DFT results

Task: estimate the DFT (PBEsol) result for ordered Ga0.5Al0.5As (P3m1).
Answer: minimum optical phonon frequency ω_min at the Γ point (imaginary modes negative) 61.88 cm⁻¹, mean phonon thermal conductivity κph at a temperature of 300 K 33.98 W/mK, in-plane (⊥ c) lattice thermal conductivity at 300 K 35.77 W/mK and mean phonon thermal conductivity κph at 300 K, excluding phonon-isotope scattering 34.43 W/mK
Measurements on Ga0.5Al0.5As (alloy, F-43m) find a thermal conductivity of 11 W/(m K) (alloy).

Q: What does DFT (PBEsol) give for In2SnSi3O11 (P1) (remark: doubtful: it includes the strain energy of another functional's geometry)?
A: The heat of formation is -2.10 eV atom⁻¹.

Task: estimate the evGW0@r2SCAN result for γ-InSe (R3m) (at 3 GPa).
Answer: calculated band-gap energy 1.43 eV
When InSe (rhombohedral, R3m) at ambient pressure is measured, the band gap is 1.32 eV (indirect).

Q: What does rVV10 give for CuZnAs (Cmcm)?
A: The minimum optical phonon frequency ω_min at the Γ point (imaginary modes negative) is 50.18 cm⁻¹.

Task: estimate the WC result for Hf2GeN (P63/mmc).
Answer: heat of formation -1.37 eV atom⁻¹

Task: estimate the SevenNet-0 (machine-learned potential) result for Sc3NbN4 (Cmmm).
Answer: minimum optical phonon frequency ω_min at the Γ point (imaginary modes negative) 143.0 cm⁻¹

Task: estimate the DFT (PBEsol) result for ZrTiMo (P3m1).
Answer: heat of formation -0.01 eV atom⁻¹

Task: estimate the MACE-MPA-0+D3(BJ) (machine-learned potential) result for LaBiO2S (I4mm).
Answer: minimum optical phonon frequency ω_min at the Γ point (imaginary modes negative) 66.35 cm⁻¹

Task: estimate the PET-OMat-S (machine-learned potential) result for Rb2CrH5 (P4/mmm) (remark: not the ground state).
Answer: G_VRH 11.83 GPa, E_VRH 29.34 GPa, C11 35.76 GPa, C12 4.17 GPa, C13 9.72 GPa and C33 56.57 GPa

Task: estimate the DFT-LDA result for Cu2CdSiS2Te2 (C2) (+2% uniaxial strain along [001], other dimensions held).
Answer: elastic strain energy 2.638 meV atom⁻¹ and σ (uniaxial, tension positive) 1.882 GPa

Task: estimate the r2SCAN meta-GGA result for VP4 (C2/c) (-0.8% biaxial strain in the (100) plane).
Answer: minimum optical phonon frequency ω_min at the Γ point (imaginary modes negative) 163.8 cm⁻¹

Q: What does SOGGA give for SrCa3Au2Sb2 (P-4m2)?
A: The atomic volume is 26.0 Å³ per atom.